When GeSi$_{5}$C$_{6}$ (P3m1) (under biaxial strain of -1.5% in the (0001) plane) is calculated with GFN1-xTB (tight binding) (remark: without LO-TO splitting), the ω$_{max}$(Γ) is 785 1/cm.
When BaSrSnTiO$_{6}$ (Pmm2) is calculated with SevenNet-l3i5 (machine-learned potential) (remark: without LO-TO splitting), the ω$_{max}$(Γ) is 729 1/cm.